Computed values

Q: What does PBEsol+D3(BJ) give for HgHI (P1)?
A: The electron effective mass is 0.36 m_e.